A substitutional Nb impurity at the Mo site (Nb_Mo) (next to 2 Mo and 6 Ta) in Mo3Ta5 (Pmm2) (substitution level 1/12) was studied in r2SCAN, where its unit-cell edge length a equals 3.221 Å, its b-axis lattice constant equals 6.471 Å, its cell parameter along the c axis equals 6.562 Å, its average distance from the impurity site to the 8 nearest atoms equals 2.805 Å and its per-atom volume change ΔV/V0 equals 0.482 %. Within PBEsol, the (10-10) surface of Ti3Nb3GeSi2 (P-62m) (17.7 Å film) is found to have a γ_surf of 2.70 J/m^2. Bi substituting for V in Hf2TiV2S10 (P-3m1) (1 in 6) was studied in vdW-DF2, where its net spin magnetization integrated over the cell equals 4.029 Bohr magnetons. The (110) surface of Ca3SnSe4 (P4/mmm) (11.8 Å film) was studied in LDA, where its IP equals 4.32 eV. Sr2As(100) (I4/mmm) (t_film = 11.9 Å) was studied in optB88-vdW, where its vacuum work function equals 2.61 eV. Within r2SCAN, the (010) surface of CdHg2Zn2Se5 (Imm2) (6.3 Å film) is found to have an IP of 5.50 eV. A substitutional Cd impurity at the Al site (Cd_Al) in AlPt3 (Pm-3m) (substitution level 1/8) was studied in r²SCAN+SOC (remark: doubtful: it includes the strain energy of another functional's geometry), where its substitution energy equals 2.08 eV. A (11-20) slab of Al2SrH2 (thickness ≈ 14 Å) was studied in LDA, where its vacuum work function equals 3.93 eV. SnVTi2(110) (P4/mmm) (t_film = 7.0 Å) was studied in HSE06, where its calculated VBM–CBM gap equals 0.00 eV. Within HSE06+D3(BJ), Sn substituting for Bi in SrBi2S4 (R-3m) (1 in 8) is found to have a calculated highest occupied to lowest unoccupied eigenvalue gap of 0.551 eV, a net spin magnetization integrated over the cell of 1 Bohr magnetons and a largest local magnetic moment (spin contribution) of 0.235 Bohr magnetons. Ag3Pt2(110) (P42/m) (t_film = 8.9 Å) was studied in HSE06, where its calculated VBM–CBM gap equals 0.00 eV. Within r2SCAN, the neutral Bi vacancy (V_Bi) in BiKS2 (P-3m1) (36 atoms per supercell, pure elements as reference) is found to have an E_form of 4.65 eV. CoRuTiGe(110) (F-43m) (t_film = 8.4 Å) was studied in HSE06 (remark: doubtful), where its vacuum work function equals 4.14 eV. Cu5Ni2Co(11-20) (R3m) (t_film = 3.7 Å) was studied in EAM (force field), where its γ_surf equals 1.90 J/m^2. Te substituting for Se in Cs2NbSeCl5 (I4mm) (1 in 4) was studied in r2SCAN, where its substitution energy equals 0.92 eV. Ir8W(001) (I4/mmm) (t_film = 3.8 Å) was studied in PBEsol (remark: doubtful), where its mean density of states in a window of roughly ±0.2 eV centred on EF equals 1.646 states/eV per atom. A substitutional Sn impurity at the Mn site (Sn_Mn) in Ge2MnTe4 (R-3m) (substitution level 1/4) was studied in r2SCAN, where its mean density of states in a window of roughly ±0.4 eV centred on EF equals 0.370 states/eV per atom, its spin polarisation near the Fermi level equals 32.60 %, its net spin magnetization integrated over the cell equals 10.47 Bohr magnetons and its largest local magnetic moment (spin contribution) equals 4.038 Bohr magnetons. Within HSE06, LaO (I-43m) is found to have a mean density of states in a window of roughly ±0.2 eV centred on EF of 0.509 states/eV per atom. Zn3Pd2PtMg3 (P-62m) was studied in rMS-RPBEl, where its mean density of states in a window of roughly ±0.4 eV centred on EF equals 0.333 states/eV per atom. Within LDA, a substitutional P impurity at the As site (P_As) in Sn2As2Te5 (P-3m1) (x_P = 12.5%) is found to have a calculated highest occupied to lowest unoccupied eigenvalue gap of 0.184 eV. Within PBEsol, ScAgCuAl (F-43m) is found to have a mean density of states in a window of roughly ±0.4 eV centred on EF of 0.402 states/eV per atom. Within r2SCAN, the neutral Sn vacancy (V_Sn) in SnPb3SSe3 (Amm2) (32-atom supercell) (remark: doubtful: the cells may differ in a second way, such as a distortion that only some of them made, so their differences needn't come from the stated change) is found to have a calculated highest occupied to lowest unoccupied eigenvalue gap of 0.155 eV. Within r2SCAN, the (001) surface of Au4Ag3In2 (C2/m) (8.4 Å film) is found to have a vacuum work function of 4.34 eV. Within HSE06, AlGaSSe2(010) (Cc) (t_film = 5.7 Å) is found to have a γ_surf of 0.32 J/m^2.